Ni substituting for Si at the coincidence interface of Pnma NiSi(010) with two sheets of graphene, a single antisite per 1.13 nm², commensurate at 4:21 surface unit cells, relative rotation 12.6°, graphene under 2.4% and 1% strain by r2SCAN+rVV10 (remark: not checked against measurements; an idealized interface, with no sites tried inside the graphene) → free-surface segregation energy from a substitutional site in bulk NiSi (negative if bound) (antisite atom on the NiSi fracture surface) -1.29 eV